Computed values

## ScTaAu8 in P4/m
WC results
remark: doubtful
energy of mixing from TaAu4 and ScAu4 in the I4/m structure: -25.75 meV/atom